r2SCAN run on WMo3 (Fm-3m) finished: reflectivity (450 nm) = 60 %, reflectivity (550 nm) = 56 %, reflectivity (633 nm) = 59 %, reflectivity (650 nm) = 60 %
r2SCAN run on Ac2AgAu3 (Pmm2) finished: reflectivity (450 nm) = 54 %, reflectivity (550 nm) = 73 %, reflectivity (633 nm) = 76 %, reflectivity (650 nm) = 76 %
r2SCAN run on RhAuBi2 (P-3m1) finished: reflectivity (450 nm) = 59 %, reflectivity (550 nm) = 64 %, reflectivity (633 nm) = 64 %, reflectivity (650 nm) = 64 %
r2SCAN run on YPd2In3 (Immm) finished: reflectivity (450 nm) = 55 %, reflectivity (550 nm) = 61 %, reflectivity (633 nm) = 66 %, reflectivity (650 nm) = 66 %
r2SCAN run on YTa2N4 (Cmcm) finished: reflectivity (450 nm) = 27 %, reflectivity (550 nm) = 29 %, reflectivity (633 nm) = 27 %, reflectivity (650 nm) = 27 %
r2SCAN run on LuPtIn (P-62m) finished: reflectivity (450 nm) = 51 %, reflectivity (550 nm) = 49 %, reflectivity (633 nm) = 46 %, reflectivity (650 nm) = 45 %
r2SCAN run on Co2NbIn (Fm-3m) finished: reflectivity (450 nm) = 63 %, reflectivity (550 nm) = 63 %, reflectivity (633 nm) = 62 %, reflectivity (650 nm) = 61 %
r2SCAN run on TiFeCo2Ir2Ga2 (P-4m2) finished: reflectivity (450 nm) = 57 %, reflectivity (550 nm) = 57 %, reflectivity (633 nm) = 53 %, reflectivity (650 nm) = 53 %
r2SCAN run on Y2HfAs3 (I4/mmm) finished: reflectivity (450 nm) = 38 %, reflectivity (550 nm) = 34 %, reflectivity (633 nm) = 33 %, reflectivity (650 nm) = 33 %
r2SCAN run on Mg12ZnIn3 (P4/mmm) finished: reflectivity (450 nm) = 84 %, reflectivity (550 nm) = 81 %, reflectivity (633 nm) = 86 %, reflectivity (650 nm) = 86 %
r2SCAN run on Ti2Ir2Au (P4/mbm) finished: reflectivity (450 nm) = 50 %, reflectivity (550 nm) = 56 %, reflectivity (633 nm) = 56 %, reflectivity (650 nm) = 55 %
r2SCAN run on Eu (Cmme) finished: reflectivity (450 nm) = 51 %, reflectivity (550 nm) = 59 %, reflectivity (633 nm) = 58 %, reflectivity (650 nm) = 58 %
r2SCAN run on CaLaPtSi3 (Fmmm) finished: reflectivity (450 nm) = 43 %, reflectivity (550 nm) = 49 %, reflectivity (633 nm) = 46 %, reflectivity (650 nm) = 45 %
r2SCAN run on LaIrSiP (P4/nmm) finished: reflectivity (450 nm) = 44 %, reflectivity (550 nm) = 40 %, reflectivity (633 nm) = 37 %, reflectivity (650 nm) = 37 %
r2SCAN run on La4NiGa (C2/c) finished: reflectivity (450 nm) = 57 %, reflectivity (550 nm) = 63 %, reflectivity (633 nm) = 63 %, reflectivity (650 nm) = 63 %
r²SCAN+rVV10 run on Ce3TiSb5 (P6_3/mcm) finished: reflectivity (450 nm) = 48 %, reflectivity (550 nm) = 49 %, reflectivity (633 nm) = 51 %, reflectivity (650 nm) = 51 %
r2SCAN run on Y2Pt4GaSn3 (P-4m2) finished: reflectivity (450 nm) = 39 %, reflectivity (550 nm) = 42 %, reflectivity (633 nm) = 48 %, reflectivity (650 nm) = 50 %
r²SCAN+rVV10 run on TiNbTe4 (P2/m) finished: reflectivity (450 nm) = 35 %, reflectivity (550 nm) = 35 %, reflectivity (633 nm) = 35 %, reflectivity (650 nm) = 37 %
r2SCAN run on La2PdPtZn4 (Amm2) finished: reflectivity (450 nm) = 54 %, reflectivity (550 nm) = 56 %, reflectivity (633 nm) = 56 %, reflectivity (650 nm) = 55 %
r2SCAN run on Sr8In (I4/mmm) finished: reflectivity (450 nm) = 53 %, reflectivity (550 nm) = 60 %, reflectivity (633 nm) = 64 %, reflectivity (650 nm) = 63 %
r2SCAN run on Cu4InGe (F-43m) finished: reflectivity (450 nm) = 71 %, reflectivity (550 nm) = 67 %, reflectivity (633 nm) = 73 %, reflectivity (650 nm) = 73 %
r2SCAN run on ScZr2As2 (P4/mbm) finished: reflectivity (450 nm) = 43 %, reflectivity (550 nm) = 46 %, reflectivity (633 nm) = 47 %, reflectivity (650 nm) = 47 %
r2SCAN run on Ca3Cu3Ga8 (C2/m) finished: reflectivity (450 nm) = 60 %, reflectivity (550 nm) = 64 %, reflectivity (633 nm) = 68 %, reflectivity (650 nm) = 69 %
r2SCAN run on LiNdSn (P63mc) finished: reflectivity (450 nm) = 38 %, reflectivity (550 nm) = 45 %, reflectivity (633 nm) = 50 %, reflectivity (650 nm) = 50 %
r2SCAN run on Sc3NbO (Pm-3m) finished: reflectivity (450 nm) = 54 %, reflectivity (550 nm) = 54 %, reflectivity (633 nm) = 50 %, reflectivity (650 nm) = 52 %
r²SCAN+rVV10 run on Sr2MgAg3Sb4 (P-4m2) finished: reflectivity (450 nm) = 42 %, reflectivity (550 nm) = 42 %, reflectivity (633 nm) = 35 %, reflectivity (650 nm) = 34 %
r2SCAN run on LaRhGa2 (Cmcm) finished: reflectivity (450 nm) = 51 %, reflectivity (550 nm) = 53 %, reflectivity (633 nm) = 55 %, reflectivity (650 nm) = 55 %
r²SCAN+rVV10 run on SmAuBi2 (P4/nmm) finished: reflectivity (450 nm) = 63 %, reflectivity (550 nm) = 65 %, reflectivity (633 nm) = 64 %, reflectivity (650 nm) = 64 %
r2SCAN run on Ru2Zn2P (P4/mbm) finished: reflectivity (450 nm) = 49 %, reflectivity (550 nm) = 44 %, reflectivity (633 nm) = 51 %, reflectivity (650 nm) = 53 %
r2SCAN run on Sr2Pd6CuSi (C2/m) finished: reflectivity (450 nm) = 54 %, reflectivity (550 nm) = 54 %, reflectivity (633 nm) = 54 %, reflectivity (650 nm) = 54 %
r2SCAN run on V6WRh (Cmmm) finished: reflectivity (450 nm) = 56 %, reflectivity (550 nm) = 59 %, reflectivity (633 nm) = 62 %, reflectivity (650 nm) = 63 %
r2SCAN run on HoRu2SiC (Cmcm) finished: reflectivity (450 nm) = 45 %, reflectivity (550 nm) = 49 %, reflectivity (633 nm) = 49 %, reflectivity (650 nm) = 49 %